Compound & Space group & Theory & Result \\
\hline
Sr2PtZn2 intermetallic & C2/m, No. 12 & r2SCAN meta-GGA & interband part of Im ε(ω) at a photon energy of 3 eV 6.3; interband part of Im ε(ω) at a photon energy of 5 eV 3.1 \\
Ru4Rh3Pt2 intermetallic & C2/m, No. 12 & r2SCAN meta-GGA & interband part of Im ε(ω) at a photon energy of 0.5 eV 239; interband part of Im ε(ω) at a photon energy of 0.75 eV 142; interband part of Im ε(ω) at a photon energy of 1 eV 98; interband part of Im ε(ω) at a photon energy of 1.25 eV 78; interband part of Im ε(ω) at a photon energy of 1.5 eV 62; interband part of Im ε(ω) at a photon energy of 2 eV 38 \\
lanthanum palladium zinc silicide (LaPdZn2Si) & Imm2, No. 44 & r2SCAN meta-GGA & interband part of Im ε(ω) at a photon energy of 0.5 eV 29; interband part of Im ε(ω) at a photon energy of 0.75 eV 36; interband part of Im ε(ω) at a photon energy of 1 eV 31; interband part of Im ε(ω) at a photon energy of 1.25 eV 25; interband part of Im ε(ω) at a photon energy of 1.5 eV 24; interband part of Im ε(ω) at a photon energy of 2 eV 14 \\
BaCaPd2In2 intermetallic & P-3m1, No. 164 & r2SCAN meta-GGA & interband part of Im ε(ω) at a photon energy of 0.5 eV 46; interband part of Im ε(ω) at a photon energy of 0.75 eV 36; interband part of Im ε(ω) at a photon energy of 1 eV 26; interband part of Im ε(ω) at a photon energy of 1.25 eV 17; interband part of Im ε(ω) at a photon energy of 1.5 eV 18; interband part of Im ε(ω) at a photon energy of 2 eV 11 \\
Sr2CaPt2 intermetallic & Immm, No. 71 & r2SCAN meta-GGA & interband part of Im ε(ω) at a photon energy of 0.5 eV 32; interband part of Im ε(ω) at a photon energy of 0.75 eV 24; interband part of Im ε(ω) at a photon energy of 1 eV 23; interband part of Im ε(ω) at a photon energy of 1.25 eV 20; interband part of Im ε(ω) at a photon energy of 1.5 eV 15; interband part of Im ε(ω) at a photon energy of 2 eV 9.6 \\
Sr3In8 intermetallic & Immm, No. 71 & r2SCAN meta-GGA & interband part of Im ε(ω) at a photon energy of 0.5 eV 36; interband part of Im ε(ω) at a photon energy of 0.75 eV 27; interband part of Im ε(ω) at a photon energy of 1 eV 20; interband part of Im ε(ω) at a photon energy of 1.25 eV 19; interband part of Im ε(ω) at a photon energy of 1.5 eV 28; interband part of Im ε(ω) at a photon energy of 2 eV 22 \\
RuAuAl2 intermetallic & P4/mmm, No. 123 & r2SCAN meta-GGA & interband part of Im ε(ω) at a photon energy of 0.5 eV 19; interband part of Im ε(ω) at a photon energy of 0.75 eV 21; interband part of Im ε(ω) at a photon energy of 1 eV 32; interband part of Im ε(ω) at a photon energy of 1.25 eV 23; interband part of Im ε(ω) at a photon energy of 1.5 eV 15; interband part of Im ε(ω) at a photon energy of 2 eV 13 \\
Y6InAl & P4/mmm & r2SCAN meta-GGA & interband part of Im ε(ω) at a photon energy of 0.5 eV 37; interband part of Im ε(ω) at a photon energy of 0.75 eV 34; interband part of Im ε(ω) at a photon energy of 1 eV 33; interband part of Im ε(ω) at a photon energy of 1.25 eV 35; interband part of Im ε(ω) at a photon energy of 1.5 eV 37; interband part of Im ε(ω) at a photon energy of 2 eV 13 \\
uranium iridium carbide (U2IrC2) & I4/mmm, No. 139 & r2SCAN meta-GGA & interband part of Im ε(ω) at a photon energy of 3 eV 14; interband part of Im ε(ω) at a photon energy of 5 eV 9.6 \\
BaFe2Ga9 intermetallic & P6/mmm, No. 191 & r2SCAN meta-GGA & interband part of Im ε(ω) at a photon energy of 0.5 eV 26; interband part of Im ε(ω) at a photon energy of 0.75 eV 28; interband part of Im ε(ω) at a photon energy of 1 eV 31; interband part of Im ε(ω) at a photon energy of 1.25 eV 34; interband part of Im ε(ω) at a photon energy of 1.5 eV 36; interband part of Im ε(ω) at a photon energy of 2 eV 41 \\
Mn3Zn5 intermetallic & Cmmm, No. 65 & r2SCAN meta-GGA & interband part of Im ε(ω) at a photon energy of 3 eV 15; interband part of Im ε(ω) at a photon energy of 5 eV 7.9 \\
WRu4Al3 intermetallic & I4/mmm, No. 139 & r2SCAN meta-GGA & interband part of Im ε(ω) at a photon energy of 0.5 eV 7.0; interband part of Im ε(ω) at a photon energy of 0.75 eV 7.0; interband part of Im ε(ω) at a photon energy of 1 eV 11; interband part of Im ε(ω) at a photon energy of 1.25 eV 13; interband part of Im ε(ω) at a photon energy of 1.5 eV 15; interband part of Im ε(ω) at a photon energy of 2 eV 23 \\
YPdIn intermetallic & Pnma, No. 62 & r2SCAN meta-GGA & interband part of Im ε(ω) at a photon energy of 3 eV 8.8; interband part of Im ε(ω) at a photon energy of 5 eV 6.1 \\
Zr3Bi intermetallic & P2_1/m, No. 11 & r2SCAN meta-GGA & interband part of Im ε(ω) at a photon energy of 0.5 eV 65; interband part of Im ε(ω) at a photon energy of 0.75 eV 49; interband part of Im ε(ω) at a photon energy of 1 eV 34; interband part of Im ε(ω) at a photon energy of 1.25 eV 28; interband part of Im ε(ω) at a photon energy of 1.5 eV 23; interband part of Im ε(ω) at a photon energy of 2 eV 19 \\
yttrium indium nitride (Y2InN) & Cmcm, No. 63 & r2SCAN meta-GGA & interband part of Im ε(ω) at a photon energy of 3 eV 12; interband part of Im ε(ω) at a photon energy of 5 eV 7.4 \\
NbNiCu intermetallic & P-6m2, No. 187 & r2SCAN meta-GGA & interband part of Im ε(ω) at a photon energy of 3 eV 19; interband part of Im ε(ω) at a photon energy of 5 eV 8.7 \\
Pt4Au2Si7 & C2/m & r2SCAN meta-GGA & interband part of Im ε(ω) at a photon energy of 0.5 eV 41; interband part of Im ε(ω) at a photon energy of 0.75 eV 34; interband part of Im ε(ω) at a photon energy of 1 eV 22; interband part of Im ε(ω) at a photon energy of 1.25 eV 24; interband part of Im ε(ω) at a photon energy of 1.5 eV 26; interband part of Im ε(ω) at a photon energy of 2 eV 20 \\
LuNi2SiH & Cmcm, No. 63 & r2SCAN meta-GGA & interband part of Im ε(ω) at a photon energy of 0.5 eV 17; interband part of Im ε(ω) at a photon energy of 0.75 eV 11; interband part of Im ε(ω) at a photon energy of 1 eV 12; interband part of Im ε(ω) at a photon energy of 1.25 eV 17; interband part of Im ε(ω) at a photon energy of 1.5 eV 16; interband part of Im ε(ω) at a photon energy of 2 eV 15 \\
LaRuSn intermetallic & Pnma, No. 62 & r2SCAN meta-GGA & interband part of Im ε(ω) at a photon energy of 3 eV 14; interband part of Im ε(ω) at a photon energy of 5 eV 11 \\
La2Ni4GaAl intermetallic & P-3m1, No. 164 & r2SCAN meta-GGA & interband part of Im ε(ω) at a photon energy of 0.5 eV 48; interband part of Im ε(ω) at a photon energy of 0.75 eV 32; interband part of Im ε(ω) at a photon energy of 1 eV 25; interband part of Im ε(ω) at a photon energy of 1.25 eV 21; interband part of Im ε(ω) at a photon energy of 1.5 eV 18; interband part of Im ε(ω) at a photon energy of 2 eV 18 \\
barium indium rhodium oxide (Ba2InRhO6) & Fm-3m, No. 225 & r2SCAN meta-GGA & interband part of Im ε(ω) at a photon energy of 3 eV 2.1; interband part of Im ε(ω) at a photon energy of 5 eV 4.7 \\
CaPd2Al2 intermetallic & P4/nmm, No. 129 & r2SCAN meta-GGA & interband part of Im ε(ω) at a photon energy of 3 eV 3.9; interband part of Im ε(ω) at a photon energy of 5 eV 5.2 \\
Co2IrPt intermetallic & R-3m, No. 166 & r2SCAN meta-GGA & interband part of Im ε(ω) at a photon energy of 3 eV 16; interband part of Im ε(ω) at a photon energy of 5 eV 6.7 \\
Sc6Ga2Al intermetallic & P-62m, No. 189 & r2SCAN meta-GGA & interband part of Im ε(ω) at a photon energy of 3 eV 9.6; interband part of Im ε(ω) at a photon energy of 5 eV 5.7 \\